Calculated properties

| Compound | Symmetry | Theory | Remark | net magnetic moment μ [μB per atom] |
|---|---|---|---|---|
| La<sub>2</sub>MgO<sub>4</sub> | Cmce | r2SCAN | - | 0.00 |
| Ba<sub>3</sub>PbCl<sub>8</sub> | Pm-3m | r2SCAN+rVV10 | - | 0.00 |
| L12 MgAg3 | Pm-3m | PBE | - | 0.00 |
| Ta<sub>2</sub>SeS<sub>3</sub> | P-3m1 | r2SCAN | - | 0.00 |
| Pb<sub>3</sub>TiO<sub>6</sub> | R3 | r2SCAN | - | 0.00 |
| β-BaZr(PO<sub>4</sub>)<sub>2</sub> | - | r2SCAN+rVV10 | - | 0.00 |
| AgTeI | P4<sub>1</sub> | r2SCAN+rVV10 | - | 0.00 |
| Li<sub>4</sub>AgH<sub>3</sub> | P3m1 | vdW-DF3-opt2 | - | 0.00 |
| Li<sub>2</sub>PdPtH<sub>2</sub> | Pmmm | r2SCAN | - | 0.00 |
| Ca<sub>3</sub>PCl<sub>3</sub> | Pm-3m | r2SCAN+rVV10 | - | 0.00 |
| Ti<sub>2</sub>Ta<sub>2</sub>CuGe | F222 | r2SCAN | - | 0.00 |
| Ti3NbAs2 | Immm | r2SCAN | - | 0.00 |
| hexagonal B2IrPrRh2 | P6222 | r2SCAN+rVV10 | 4f moments left out | 0.00 |
| Ti6Ru5Cu3 | P4/mmm | PBE | - | 0.00 |
| HgBr<sub>2</sub>Cl<sub>4</sub> | P2/m | PBE | - | 0.00 |
| NbGa<sub>2</sub>Al | I-4m2 | PBEsol | - | 0.00 |
| LiIO<sub>2</sub>F<sub>2</sub> | Cmcm | r2SCAN+rVV10 | - | 0.00 |
| Ca<sub>2</sub>PdSiC<sub>6</sub> | P-6m2 | PBEsol | - | 0.00 |
| Li<sub>2</sub>PdSe<sub>2</sub> | Immm | PBE | - | 0.00 |
| CrSeCl | Pmma | r2SCAN+rVV10 | - | 0.00 |
| Sr<sub>2</sub>TaTcO<sub>6</sub> | Fm-3m | r2SCAN | - | 0.20 |
| LuRu<sub>2</sub>Ge<sub>2</sub> | I4/mmm | r2SCAN | - | 0.00 |
| Au2Sn | Pnma | r2SCAN | - | 0.00 |
| TlIrBr<sub>6</sub> | R-3 | rev-vdW-DF2 | - | 0.00 |